Computed values

DFT-PBEsol run on Na₂LiBrI₂ (Cmcm) finished: bulk modulus = 19 GPa
DFT-PBEsol run on Sr₃SSe₂ (P3̄m1) finished: bulk modulus = 48 GPa
DFT-PBEsol run on Bi2AlO4F (C2/m) finished: bulk modulus = 62 GPa
rVV10 run on Zr4S2Se5Te (P3m1) finished: bulk modulus = 35 GPa
PET-OMAD-S (machine-learned potential) run on CdZn₇S₆Se₂ (P3m1) finished: bulk modulus = 70 GPa
DFT-PBEsol run on Ca-Ag compound Ca₄Ag (I4/m) finished: bulk modulus = 23 GPa
DFT-PBEsol run on Al₄Ga₂Sb₅As (R3) finished: bulk modulus = 56 GPa
DFT-PBEsol run on ZrNbSiC (P6̄m2) finished: bulk modulus = 190 GPa
PET-OMat-S (machine-learned potential) run on MgCdZnTeSe₂ (Pm) finished: bulk modulus = 43 GPa
DFT-PBEsol run on yttrium zirconium boride YZrB₄ (P6/mmm) finished: bulk modulus = 208 GPa
SevenNet-l3i5 (machine-learned potential) run on KLiZnTe2 (P3m1) finished: bulk modulus = 23 GPa
PET-OMat-S (machine-learned potential) run on BaCaZnBi2 (Cmc21) finished: bulk modulus = 31 GPa
EAM (force field) run on Au-Ag compound AuAg₄ (Immm) finished: bulk modulus = 109 GPa
PET-OMAD-S (machine-learned potential) run on hafnium germanate (P4̄2₁m) finished: bulk modulus = 216 GPa; vs observed: HfGeO4 (I41/a): bulk modulus = 242 GPa
HSEsol run on MgCd2Zn2S5 (Imm2) finished: bulk modulus = 70 GPa
SevenNet-0 (machine-learned potential) run on palladium copper gallium arsenide Pd₄CuGaAs (P4/mmm) finished: bulk modulus = 141 GPa
DFT-PBEsol run on IrSbAs (P2₁/c) finished: bulk modulus = 153 GPa
SevenNet-l3i5 (machine-learned potential) run on Zn-Pd-Ga-Al compound Zn₄Pd₂GaAl (P6̄m2) finished: bulk modulus = 113 GPa
DFT-PBEsol run on Mg2Cd4Se5Te (P3m1) finished: bulk modulus = 48 GPa
MACE-MPA-0 (machine-learned potential) run on lead bismuth titanium oxide PbBi₂TiO₆ (R3) finished: bulk modulus = 64 GPa
PET-OMAD-S (machine-learned potential) run on Al₃BP₄ (P4̄m2) finished: bulk modulus = 96 GPa
PET-OMAD-S (machine-learned potential) run on Nb-Mo-Rh compound Nb₂MoRh (Fm3̄m) finished: bulk modulus = 213 GPa
PET-OMat-S (machine-learned potential) run on Ga₂Te₂S (Cc) finished: bulk modulus = 19 GPa
DFT-PBEsol run on HfAuSn (F-43m) finished: bulk modulus = 120 GPa
DFT-PBEsol run on Sc-Ta-Zn compound ScTa₂Zn₆ (P6/mmm) finished: bulk modulus = 135 GPa
PET-MAD-S 1.6 (machine-learned potential) run on Mg-Zr-Ti compound MgZr₂Ti (P4/mmm) finished: bulk modulus = 68 GPa
DFT-PBEsol run on TaWGeSi₃ (P4mm) finished: bulk modulus = 202 GPa
PET-MAD-S 1.6 (machine-learned potential) run on Zn₃TeO₂ (Cmc2₁) finished: bulk modulus = 101 GPa
PET-OMAD-S (machine-learned potential) run on Cd-Ir-Au compound Cd₃IrAu₂ (P4/mmm) finished: bulk modulus = 126 GPa
HSEsol run on zinc scandium oxide Zn₂Sc₆O (Fm3̄m) finished: bulk modulus = 84 GPa
DFT-HSE06 run on NiCuTe (F-43m) finished: bulk modulus = 111 GPa
PET-MAD-S 1.6 (machine-learned potential) run on Ca-Pd-Ag-Zn compound CaPdAgZn (R3m) finished: bulk modulus = 53 GPa